First-principles data

PBE gives a (100)-oriented surface of indium bismuthide (InBi) (space group P4/nmm, no. 129) (t_film = 14.9 Å) a mean distance to the closest neighbouring atom of 3.125 Å, a film thickness (nucleus to nucleus) of 12.28 Å and a minimum nearest-neighbour distance of 3.096 Å.
PBEsol gives a (010)-oriented surface of RbCuBr3 (space group Pbcn, no. 60) (t_film = 18.3 Å) (remark: not the ground state) a mean distance to the closest neighbouring atom of 2.647 Å, a film thickness (nucleus to nucleus) of 15.93 Å and a minimum nearest-neighbour distance of 2.443 Å.
PBEsol predicts that a (100) film of Sc3In2N5 (about 9 Å thick ({211} on the underlying cubic axes), with Ga for the outermost Sc) has a mean distance to the closest neighbouring atom of 2.035 Å, a thickness excluding van der Waals radii of 8.184 Å and a shortest interatomic distance between a substituted site and the remainder of the film of 1.896 Å.
r2SCAN gives a (11-20)-oriented surface of CuPt-ordered GaAlAs2 (t_film = 8.0 Å) a mean distance to the closest neighbouring atom of 2.432 Å, a film thickness (nucleus to nucleus) of 6.508 Å and a minimum nearest-neighbour distance of 2.419 Å.
r2SCAN gives a (001)-oriented surface of magnesium oxide (MgO) (t_film = 12.6 Å) a mean distance to the closest neighbouring atom of 2.092 Å, a film thickness (nucleus to nucleus) of 10.54 Å and a minimum nearest-neighbour distance of 2.081 Å.
PBE gives a (010)-oriented surface of marcasite-type nickel diantimonide (t_film = 15.9 Å) a mean distance to the closest neighbouring atom of 2.531 Å, a film thickness (nucleus to nucleus) of 14.53 Å and a minimum nearest-neighbour distance of 2.487 Å.
PBEsol gives a (11-20)-oriented surface of In2NP (space group P3m1, no. 156) (t_film = 7.6 Å) a mean distance to the closest neighbouring atom of 2.207 Å, a film thickness (nucleus to nucleus) of 6.901 Å and a minimum nearest-neighbour distance of 2.066 Å.
PBE gives the (100) surface of GeSiO4 (space group Cmmm) (6.1 Å film) a mean distance to the closest neighbouring atom of 1.755 Å, a film thickness (nucleus to nucleus) of 5.850 Å and a minimum nearest-neighbour distance of 1.672 Å.
PBEsol gives the (110) surface of Fe4Ni (space group I4/m) (4.4 Å film) a mean distance to the closest neighbouring atom of 2.369 Å, a film thickness (nucleus to nucleus) of 3.405 Å and a minimum nearest-neighbour distance of 2.364 Å.
PBE predicts that a (100)-oriented surface of scandium tantalate (ScTaO4) (space group Cmmm, no. 65) (t_film = 13.4 Å) has a mean distance to the closest neighbouring atom of 1.933 Å, a film thickness (nucleus to nucleus) of 13.21 Å and a minimum nearest-neighbour distance of 1.815 Å.
r2SCAN predicts that a (11-20)-oriented surface of SrAgAs (space group P63/mmc, no. 194) (t_film = 8.9 Å) has a mean distance to the closest neighbouring atom of 2.754 Å, a film thickness (nucleus to nucleus) of 6.844 Å and a minimum nearest-neighbour distance of 2.526 Å.
LDA gives the (11-20) surface of HfWN2 (space group P-6m2) (4.4 Å film) a mean distance to the closest neighbouring atom of 2.071 Å, a film thickness (nucleus to nucleus) of 2.933 Å and a minimum nearest-neighbour distance of 1.998 Å.
LDA gives a (110) slab of gallium antimonide (GaSb) (~9 Å thick, outermost Sb replaced by As) a mean distance to the closest neighbouring atom of 2.500 Å, a thickness excluding van der Waals radii of 6.498 Å and a shortest interatomic distance between a substituted site and the remainder of the film of 2.445 Å.
PBE predicts that a (11-20) slab of lithium gallium selenide (LiGaSe2) (~8 Å thick, indexed on the ordered crystal's axes, outermost Se replaced by S) has a mean distance to the closest neighbouring atom of 2.339 Å, a thickness excluding van der Waals radii of 6.749 Å and a shortest interatomic distance between a substituted site and the remainder of the film of 2.168 Å.
PBEsol predicts that a (110)-oriented surface of L21 VMn2Al (t_film = 4.1 Å) (remark: doubtful) has a mean distance to the closest neighbouring atom of 2.341 Å, a film thickness (nucleus to nucleus) of 2.705 Å and a minimum nearest-neighbour distance of 2.285 Å.
PBEsol gives a (110)-oriented surface of metacinnabar (mercury sulfide) (t_film = 6.3 Å) a mean distance to the closest neighbouring atom of 2.490 Å, a film thickness (nucleus to nucleus) of 4.459 Å and a minimum nearest-neighbour distance of 2.464 Å.
PBE gives a (11-20)-oriented surface of GaAlAsSb (space group P3m1, no. 156) (t_film = 4.2 Å) a mean distance to the closest neighbouring atom of 2.485 Å, a film thickness (nucleus to nucleus) of 2.902 Å and a minimum nearest-neighbour distance of 2.429 Å.
PBEsol gives a (010)-oriented surface of CoNiAl2 (space group Pmc21, no. 26) (t_film = 14.8 Å) a mean distance to the closest neighbouring atom of 2.350 Å, a film thickness (nucleus to nucleus) of 14.26 Å and a minimum nearest-neighbour distance of 2.228 Å.
PBE predicts that the (111) surface of CuAl3 (space group Pm-3m) (11.4 Å film) has a mean distance to the closest neighbouring atom of 2.692 Å, a film thickness (nucleus to nucleus) of 9.002 Å and a minimum nearest-neighbour distance of 2.657 Å.
PBE gives a (100)-oriented surface of tetragonal Ba122 (t_film = 7.9 Å) (remark: doubtful) a mean distance to the closest neighbouring atom of 2.492 Å, a film thickness (nucleus to nucleus) of 5.696 Å and a minimum nearest-neighbour distance of 2.249 Å.
PBEsol gives a (11-20)-oriented surface of NiAs-type nickel(II) telluride (t_film = 6.0 Å) a mean distance to the closest neighbouring atom of 2.504 Å, a film thickness (nucleus to nucleus) of 4.035 Å and a minimum nearest-neighbour distance of 2.477 Å.
PBE predicts that the (11-20) surface of PbSiGe2 (space group P3m1) (6.3 Å film) has a mean distance to the closest neighbouring atom of 2.515 Å, a film thickness (nucleus to nucleus) of 5.370 Å and a minimum nearest-neighbour distance of 2.373 Å.
r2SCAN predicts that a (11-20)-oriented surface of In2GaAl2As5 (space group R3m, no. 160) (t_film = 6.2 Å) has a mean distance to the closest neighbouring atom of 2.494 Å, a film thickness (nucleus to nucleus) of 4.891 Å and a minimum nearest-neighbour distance of 2.416 Å.
PBE gives the (11-20) surface of Au2AgPd (space group P-6m2) (8.7 Å film) a mean distance to the closest neighbouring atom of 2.788 Å, a film thickness (nucleus to nucleus) of 7.254 Å and a minimum nearest-neighbour distance of 2.709 Å.